* YScTe2Se2 in P-1: r²SCAN rigidity modulus 25 GPa, Young's modulus 63 GPa
* Ti3B4C in R-3m: r²SCAN rigidity modulus 247 GPa, Young's modulus 562 GPa
* La2O in P4/mmm: r²SCAN rigidity modulus 29 GPa, Young's modulus 77 GPa
* ScGaN2 in Pna21: r²SCAN rigidity modulus 60 GPa, Young's modulus 160 GPa
* Cu in Fm-3m: r²SCAN rigidity modulus 58 GPa, Young's modulus 155 GPa; vs observed: shear modulus 48 GPa (bulk), Young's modulus 130 GPa (soft)
* AgThNTe in P4/nmm: r²SCAN rigidity modulus 41 GPa, Young's modulus 103 GPa
* LaMg5Sb9Se9S11 in P1: r²SCAN rigidity modulus 12 GPa, Young's modulus 31 GPa
* 1T-LiTiS2 in P-3m1: r²SCAN rigidity modulus 47 GPa, Young's modulus 113 GPa
* Cs3Sc(BO3)2 in P21/c: r²SCAN rigidity modulus 10.4 GPa, Young's modulus 27.3 GPa
* Bi2Ti2O7 in P212121: r²SCAN+U rigidity modulus 57 GPa, Young's modulus 148 GPa
* Nd2Mn2O7 in Fd-3m: r²SCAN+U rigidity modulus 105 GPa, Young's modulus 265 GPa
* WO3 in Pnma: r²SCAN+rVV10 rigidity modulus 59 GPa, Young's modulus 142 GPa
* BaNiF6 in R-3m: r²SCAN rigidity modulus 26 GPa, Young's modulus 67 GPa
* Y2NBr2 in P-3m1: r²SCAN rigidity modulus 19 GPa, Young's modulus 48 GPa
* Bi6CdTe4 in P3m1: r²SCAN+rVV10 rigidity modulus 16 GPa, Young's modulus 41 GPa
* MgPd2Sn in Fm-3m: r²SCAN rigidity modulus 41 GPa, Young's modulus 112 GPa
* Li8Cu16GaSi7 in Fm-3m: r²SCAN rigidity modulus 61 GPa, Young's modulus 155 GPa
* Ca2LaTi3N6 in Pmmn: r²SCAN rigidity modulus 76 GPa, Young's modulus 195 GPa
* Sr2NiO3 in Immm: r²SCAN rigidity modulus 70 GPa, Young's modulus 175 GPa
* WIrGa in F-43m: r²SCAN rigidity modulus 87 GPa, Young's modulus 231 GPa
* Y8CuP5S3 in P63/mmc: r²SCAN rigidity modulus 64 GPa, Young's modulus 158 GPa
* Mg2FeGaAl2O8 in C2221: r²SCAN+U rigidity modulus 106 GPa, Young's modulus 270 GPa
* HfSnSe4 in P2/c: r²SCAN+rVV10 rigidity modulus 19 GPa, Young's modulus 47 GPa
* YBiCl6 in R3: PBEsol rigidity modulus 2 GPa, Young's modulus 6 GPa
* Ta2AuC in P63/mmc: PBEsol rigidity modulus 96 GPa, Young's modulus 253 GPa
* Rh3Ir5Sb8Se6S2 in P1: r²SCAN rigidity modulus 86 GPa, Young's modulus 212 GPa
* Dy4Mg2HfZrO12 in P-1: r²SCAN+rVV10 rigidity modulus 85 GPa, Young's modulus 218 GPa
* Hf3ON in Fddd: PBEsol rigidity modulus 73 GPa, Young's modulus 197 GPa
* WMoTe4 in Pmma: r²SCAN rigidity modulus 22 GPa, Young's modulus 52 GPa
* BeAlRhSe4 in Imma: r²SCAN rigidity modulus 52 GPa, Young's modulus 130 GPa
* trigonal YOF: r²SCAN+rVV10 rigidity modulus 71 GPa, Young's modulus 185 GPa
* Cs8ZnIn10 in P4/nnc: r²SCAN rigidity modulus 7 GPa, Young's modulus 17 GPa